Calculated properties

Calculations on the reaction O-H* + RuCp2 → O-Ru(C5H5)* + CpH (RuCp2 = bis(cyclopentadienyl)ruthenium) on dried non-crystalline SiO2 featuring exposed, strained Si sites and free OH groups at an areal density of 1.4 nm⁻² (slab cell with a surface area of 1.45 nm²) with ωB97M-V//r2SCAN+rVV10 (remark: r2SCAN+rVV10 missed its lab check on barriers; one patch of a glass that a learned potential made; the slab has a lower form) yield an activation barrier (from the adsorbed state) of 2.26 eV and a transition-state energy (relative to the separated reactants) of 1.41 eV.
With optB88-vdW//r2SCAN+rVV10, we obtain for the reaction SiMe3(NHSiMe3) → SiMe3* + NHSiMe3* (with one of the surface's OH pulled off it and onto the Si, so that the unit has no bond to the surface; SiMe3(NHSiMe3) = hexamethyldisilazane) on amorphous HfO2 with 6.7 OH/nm² (slab cell with a surface area of 1.19 nm²) (remark: r2SCAN+rVV10 missed its lab check on barriers; one patch of a glass that a learned potential made) an activation barrier (from the adsorbed state) of 1.27 eV and a transition-state energy (relative to the separated reactants) of 0.06 eV.
Calculations on the reaction C4H11O3Si* + H2 → Si(nBu)(OH)3 + H* at a full inhibitor layer of butyltrihydroxysilane (bound by Si(nBu)(OH)3 → SiC4H11O3* + ½ H2; 5.6 per nm²) on TiN(100) (clean surface) (slab cell with a surface area of 1.78 nm²) with rev-vdW-DF2//r2SCAN+rVV10 (remark: r2SCAN+rVV10 missed its lab check on layers' densities and losses; a higher saddle may lie on the way) yield an activation barrier (from the adsorbed state) of 2.86 eV and a transition-state energy (relative to the separated reactants) of 2.82 eV.
Calculations on the reaction Mo(NtBu)2(NMe2)* + H2 → MoH(NtBu)2* + HNMe2 on amorphous MoO3 with 4.1 OH per nm² (a model of molybdenum's native oxide), carrying the product of O-H* + Mo(NtBu)2(NMe2)2 → O-Mo(NtBu)2(NMe2)* + HNMe2 (slab cell with a surface area of 1.46 nm²) with optB88-vdW//r2SCAN+rVV10 (remark: not checked against measurements; from a constrained structure, not a true saddle; one patch of a glass that a learned potential made) yield an activation barrier (from the adsorbed state) of 1.12 eV and a transition-state energy (relative to the separated reactants) of 0.97 eV.
With r2SCAN+rVV10, we obtain for the reaction [C5H14NSi]* + Ru(EtCp)2 → EtCp* + [C5H14NSi]Ru(EtCp)* (Ru(EtCp)2 = bis(ethylcyclopentadienyl)ruthenium) at a full inhibitor layer of (dimethylamino)trimethylsilane (bound by SiMe3(NMe2) → SiC5H14N* + ½ H2; 2.2 per nm²) on clean ruthenium (10-10) surface (slab cell with a surface area of 0.92 nm²) (remark: not checked against measurements; from a constrained structure, not a true saddle; its electronic state is in doubt; r2SCAN+rVV10's magnetism here may be an artefact) an activation barrier (from the adsorbed state) of 4.81 eV.
Calculations on the reaction Ru(cymene)(chd·H)* + H2 → Ru(chd·H)(H2)* + cymene (with the co-reactant's H-H bond parted) on amorphous Si3N4 with 4.3 NH2 and 4.3 NH per nm², carrying the product of N-H* + Ru(cymene)(chd) → N-Ru(cymene)(chd·H)* (slab cell with a surface area of 1.16 nm²) with ωB97M-V//r2SCAN+rVV10 (remark: not checked against measurements; a lower path may exist; crowded by its periodic images; its edge-sharing tetrahedra may be unusually reactive; one patch of a glass that a learned potential made; the reference surface relaxed to a lower form; the saddle covers only part of the step; the slab has a lower form; the surface rearranged as it relaxed) yield an activation barrier (from the adsorbed state) of 0.86 eV and a transition-state energy (relative to the separated reactants) of 0.72 eV.
With RPBE//r2SCAN+rVV10, we obtain for the reaction Ru(EtCp)(dmpd) → C14H19Ru* + H* (by C-H scission, on the surface's metal atoms; Ru(EtCp)(dmpd) = (2,4-dimethylpentadienyl)(ethylcyclopentadienyl)ruthenium) on clean distorted cubic-phase TaN(100) (slab cell with a surface area of 1.54 nm²) (remark: r2SCAN+rVV10 missed its lab check on barriers; a higher saddle may lie on the way; a structure isn't fully relaxed; crowded by its periodic images; its electronic state is in doubt; other bonds change too; the adsorbed molecule has a nearly broken bond; the ideal slab's distortion is peculiar to this cell) an activation barrier (from the adsorbed state) of 1.06 eV.
Calculations on the reaction MoF5* + H2 → MoHF4* + HF on amorphous WO3 with 4.1 OH per nm² (a model of tungsten's native oxide), carrying the product of MoF6 → MoF5* + F* (slab cell with a surface area of 1.46 nm²) with HSE06-D3(BJ)//r2SCAN+rVV10 (remark: not checked against measurements; a higher saddle may lie on the way; an unconfirmed saddle; one patch of a glass that a learned potential made; the precursor's own reaction is doubtful) yield an activation barrier (from the adsorbed state) of 1.58 eV and a transition-state energy (relative to the separated reactants) of 1.46 eV.
With optB88-vdW//r2SCAN+rVV10, we obtain for the reaction Ru(EtCp)* + H2 → RuH* + EtCpH on AlN(0001), with NH2 on three in four of the top Al atoms and NH3 on the rest, carrying the product of N-H* + Ru(EtCp)(NC4H4) → N-Ru(EtCp)* + pyrrole (slab cell with a surface area of 1.00 nm²) (remark: not checked against measurements; a higher saddle may lie on the way; the polar slab has an unscreened field; the precursor's own reaction is doubtful) an activation barrier (from the adsorbed state) of 1.20 eV and a transition-state energy (relative to the separated reactants) of 1.09 eV.
Calculations on the reaction Mo(PhEt)2 → Mo(PhEt)* + PhEt (Mo(PhEt)2 = bis(ethylbenzene)molybdenum) on amorphous Al2O3 bearing 7.2 fluorine atoms per square nanometer (slab cell with a surface area of 2.22 nm²) with HSE06-D3(BJ)//r2SCAN+rVV10 (remark: r2SCAN+rVV10 missed its lab check on barriers; a higher saddle may lie on the way; a lower path may exist; its electronic state is in doubt; one patch of a glass that a learned potential made; the saddle covers only part of the step; the slab has a lower form) yield an activation barrier (from the adsorbed state) of 2.54 eV.
Calculations on the reaction C4H11Si* → C4H9* + H2Si* at a full inhibitor layer of butylsilane (bound by SiH3(nBu) → SiC4H11* + ½ H2; 4.7 per nm²) on bare W(110) (1.48 nm² cell) with RPBE//r2SCAN+rVV10 (remark: r2SCAN+rVV10 missed its lab check on layers' densities and losses; a higher saddle may lie on the way) yield an activation barrier of 2.53 eV.
With r2SCAN+rVV10, we obtain for the reaction Mo(NtBu)2(NMe2)* + H2 → MoH(NtBu)(NHtBu)(NMe2)* on Cu2O(100) with 5.6 bridging OH per nm² (a model of copper's native oxide), carrying the product of O-H* + Mo(NtBu)2(NMe2)2 → O-Mo(NtBu)2(NMe2)* + HNMe2 (slab cell with a surface area of 1.43 nm²) (remark: not checked against measurements; a higher saddle may lie on the way) an activation barrier (from the adsorbed state) of 0.75 eV and a transition-state energy (relative to the separated reactants) of 0.65 eV.
Calculations on the reaction C3H4F3S* → C3H4F3* + S* at a full inhibitor layer of CF3C2H4SH (bound by CF3C2H4SH → C3H4SF3* + ½ H2; 6.1 per nm²) on clean copper (111) surface (slab cell with a surface area of 1.48 nm²) with optB88-vdW//r2SCAN+rVV10 (remark: r2SCAN+rVV10 missed its lab check on layers' densities and losses; a structure isn't fully relaxed) yield an activation barrier of 1.40 eV.
With RPBE//r2SCAN+rVV10, we obtain for the reaction MoO2Cl2 → MoO2Cl* + Cl* on (2×1)-O/Mo(110) with 1/2 ML of O at 3-fold sites (slab cell with a surface area of 1.12 nm²) (remark: r2SCAN+rVV10 missed its lab check on barriers; a bond of the adsorbed molecule is much longer than in the gas; a lower path may exist; its electronic state is in doubt; other bonds change too; the path was followed in a higher electronic state) an activation barrier (from the adsorbed state) of 0.32 eV.
Calculations on the reaction O-H* + HfCp(NMe2)3 → O-Hf(NMe2)3* + CpH (HfCp(NMe2)3 = (cyclopentadienyl)tris(dimethylamido)hafnium) on hydroxylated hexagonal La2O3(0001), with 10.0 OH per nm² (1.20 nm² cell) with r2SCAN+rVV10 (remark: this method missed its lab check on barriers; a lower path may exist; includes a rearrangement of the surface; other bonds change too; the slab has a lower form; the surface has many forms, and lower ones may exist) yield an activation barrier (from the adsorbed state) of 0.72 eV.